When the step in which adsorbed MoO2Cl2 and adsorbed Al react to give adsorbed MoO2Cl and adsorbed AlCl on Mo(110) is calculated with harmonic transition-state theory on r2SCAN+rVV10//rev-vdW-DF2 (remark: the same calculation in rev-vdW-DF2 missed its lab check on barriers; the barrier may be too low, as DFT didn't follow the whole path), the 200 °C forward rate constant per site at unit coverages, log10(k/s⁻¹) is 3.2, the 300 °C forward rate constant per site at unit coverages, log10(k/s⁻¹) is 4.8, the 400 °C forward rate constant per site at unit coverages, log10(k/s⁻¹) is 6.0 and the log10 of the reverse rate constant in s⁻¹ at 300 °C, per site at unit coverages is 3.4.
We ran harmonic transition-state theory on rev-vdW-DF2 on the step in which adsorbed CH3C(O)NCH and adsorbed O react to give adsorbed CH3C(O)NC and adsorbed OH on Ru(0001) (remark: this method missed its lab check on barriers) and found that its 200 °C forward rate constant per site at unit coverages, log10(k/s⁻¹) is -3.0, its 300 °C forward rate constant per site at unit coverages, log10(k/s⁻¹) is 0.0, its 400 °C forward rate constant per site at unit coverages, log10(k/s⁻¹) is 2.1 and its log10 of the reverse rate constant in s⁻¹ at 300 °C, per site at unit coverages is 3.0.